Task: estimate the DFT (LDA) result for orthorhombic Cs2H2FBr3 in Fmm2.
Answer: average volume per atom 28 Å^3/atom

Task: estimate the DFT-r2SCAN result for thortveitite (Sc2Si2O7) (+1% [001] uniaxial strain).
Answer: longest Si–neighbour distance in the first coordination sphere 1.635 Å and average transverse strain -0.332 %

Q: What does DFT-r2SCAN give for tetragonal TaCu2Al3 in P4/mmm (fixed TaCu2Zn3 cell)?
A: The phonon-limited in-plane resistivity ρab at 300 K is 17.37 μΩ cm, the e-ph resistivity at 300 K (I ∥ c) is 22.15 μΩ cm, the λep is 0.438 and the conduction-electron mean free path at 300 K is 8.531 nm.

Q: What does vdW-DF3-opt1 give for Zn6S3Se2Te in P3m1 (+1.5% biaxial strain in the (0001) plane, other dimensions held) (remark: doubtful: the gap is so narrow that the bands may be crossed or inverted)?
A: The calculated direct band gap is 0.115 eV.

Task: estimate the DFT-HSE06 result for Ti3Ru3BP2 in P-62m.
Answer: density of states within about 0.2 eV of the Fermi energy 0.404 states/eV per atom

Q: What does DFT-PBEsol give for PtP2 in Pa-3 (on the lattice of PtAs2)?
A: The mean nearest-neighbor separation is 2.349 Å and the average nearest-neighbor distance at the 4-coordinate P site is 2.452 Å.

Task: estimate the DFT-PBEsol result for monoclinic Be2ZnCdSe4 in Pc (remark: without LO-TO splitting).
Answer: highest phonon wavenumber at q = 0 (without LO–TO splitting) 513 cm^-1

Task: estimate the HSE06+D3(BJ) result for monoclinic InGaSSe in Cm.
Answer: calculated direct band gap 1.252 eV

Task: estimate the AM05 result for trigonal CdSe in P3121.
Answer: density of states within about 0.2 eV of the Fermi energy 0.013 states/eV per atom

Q: What does optB88-vdW give for tetragonal AgNi2Ga in P4/mmm?
A: The average volume per atom is 13 Å^3/atom.

Q: What does DFT-PBEsol give for AuCu in Pm-3m?
A: The density of states within about 0.2 eV of the Fermi energy is 0.287 states/eV per atom and the mean Fermi velocity ⟨vF⟩ is 12.46 10⁵ m/s.

Q: What does DFT-HSE06 give for rhombohedral ordered Ga0.5Al0.5N in R3m (at 4 gigapascals)?
A: The average volume per atom is 11 Å^3/atom.

Q: What does PET-OMat-S (machine-learned potential) give for C9Si in R3m?
A: The G_Hill is 326.9 GPa, the Young's modulus E in the Hill approximation is 744.9 GPa, the elastic tensor component C11 is 746.6 GPa, the elastic tensor component C12 is 88.93 GPa, the elastic tensor component C13 is 135.4 GPa and the elastic tensor component C33 is 905.7 GPa.

Task: estimate the vdW-DF3-opt2 result for CaInGeH in P3m1.
Answer: average volume per atom 20 Å^3/atom

Q: What does r2SCAN+D3(BJ) give for Y2O2IBr in C2/m?
A: The directional harmonic mean hole mass ⟨1/mh*⟩⁻¹ is 0.803 mₑ, the highest Γ-point phonon frequency of the simulation cell is 516.7 cm^-1 and the excess enthalpy over a mechanical mixture of R-3m YOBr and R-3m YOI is -3.272 meV atom⁻¹.

Q: What does vdW-DF2 give for PdCo8 in I4/mmm?
A: The ΔHf is 0.0 eV atom⁻¹.